{"formula": "CdCsSe3Tm", "sg": "Cmcm, no. 63", "xc": "r²SCAN+rVV10", "E_form [eV per atom]": -1.60}
{"formula": "NaLi2AsO4", "sg": "Pmn21", "xc": "r²SCAN+rVV10", "E_form [eV per atom]": -2.05}
{"formula": "AgCoS2", "sg": "I-42d, no. 122", "xc": "r2SCAN", "E_form [eV per atom]": -0.27}
{"formula": "SSe2TeZn4", "sg": "I-42m, no. 121", "xc": "HSE06", "E_form [eV per atom]": -0.81}
{"formula": "Pb2OF2", "sg": "P42/nmc", "xc": "HSE06", "E_form [eV per atom]": -1.87}
{"formula": "KPt3Si", "sg": "P4mm, no. 99", "xc": "r2SCAN", "E_form [eV per atom]": -0.45}
{"formula": "cubic BaMoO3", "xc": "r2SCAN", "E_form [eV per atom]": -2.64, "lab value": "formation enthalpy -289 kcal/mol, or -2.506 eV/atom (298 K)"}
{"formula": "Nb3Te", "sg": "P4/nmm, no. 129", "xc": "r2SCAN", "E_form [eV per atom]": -0.24}